Calculated properties

Fe₁₁Si₅ (#221), lithium-on-silicon substitution (site 2 of 3), 1-in-10 replacement by r2SCAN meta-GGA (remark: doubtful: the cells may be in different spin or electronic states, so their differences needn't come from the stated change) → electron spin polarization in an energy window around EF -36.61 %, total spin magnetic moment of the cell 44.73 μB
Ni₇Fe (#139), neutral hydrogen in an interstitial position, supercell size: 32 atoms by r2SCAN meta-GGA (remark: doubtful: the average over energy may be far from the value at the Fermi level itself, and can even change the other way) → electron spin polarization in an energy window around EF -67.71 %
gray tin (elemental tin), iron at a substitutional site, dopant: Fe, 6.25% by HSEsol (remark: doubtful) → electron spin polarization in an energy window around EF 11.76 %
InFe₂Ba₃O₉ (#164), neutral iron vacancy defect, supercell size: 30 atoms by GGA-PBEsol (remark: doubtful) → electron spin polarization in an energy window around EF -30.73 %, total spin magnetic moment of the cell 12.06 μB
MnAu3 (P63/mmc), (0001) surface, 11.7 Å film by r2SCAN meta-GGA (remark: not the ground state; doubtful) → electron spin polarization in an energy window around EF -28.93 %
In₂Au₂Co (#156), lithium-on-gold substitution (11-fold site), 1-in-12 replacement by HSEsol (remark: doubtful) → electron spin polarization in an energy window around EF -16.74 %, total spin magnetic moment of the cell 11.63 μB
Co₅Hf (#216), neutral cobalt antisite on the hafnium site, supercell size: 24 atoms by HSE06 hybrid DFT (remark: doubtful: the run may have ended in a false, metastable or unconverged electronic or spin state) → electron spin polarization in an energy window around EF -18.94 %, total spin magnetic moment of the cell 38.08 μB, highest spin moment of any atom 2.263 μB
uranium oxide telluride (UOTe) (#129), neutral tellurium vacancy defect, supercell size: 24 atoms by r2SCAN meta-GGA (remark: doubtful) → electron spin polarization in an energy window around EF 98.07 %